Simulation summary

PET-OMAD-S (machine-learned potential) predicts that Ti2ZnAl3 in P63/mmc has an elastic constant C44 of 70.48 GPa, a Poisson's ratio (Hill average) of 0.215, a longitudinal speed of sound in a polycrystal of 7.031 km/s, a transverse speed of sound in a polycrystal of 4.237 km/s and an elastic Debye temperature of 562.0 K.
r²SCAN0 gives the point defect Ca_Sb^{0} in Ca2BiSbO6 in R3, rhombohedral (40-site supercell) (remark: doubtful) a theoretical widest gap near the Fermi level of 2.134 eV.
r2SCAN meta-GGA predicts that PoGa2Se4 in I4/m, tetragonal has a theoretical band gap of 1.68 eV.
HSE06 hybrid DFT predicts that a (110) film of HgSb2 (about 10 Å thick, with Bi for the outermost Sb) (remark: doubtful: this k-mesh is coarse for a metal) has a work function of 4.11 eV.
r²SCAN+D3(BJ)-ATM gives Ba2RuO2Se2 in C2/m (remark: doubtful: it includes the strain energy of another functional's geometry) a formation energy of -1.93 eV/atom.
r²SCAN+D3(BJ)-ATM predicts that the point defect V_Zn^{0} (site 1 of 4) in Hf3CuZn8 in Cm, monoclinic (36-site supercell) has a density of states within about 0.4 eV of the Fermi level of 0.559 states/eV per atom.
r²SCAN+rVV10+SOC predicts that a sheet of Li2ThBr6 in P-31m (1 layer) has a formation energy of -2.01 eV/atom.
r2SCAN meta-GGA gives the (10-10) facet of Pd6Ge2As in P-62m, hexagonal (film thickness 11.9 Å) a work function of 4.67 eV.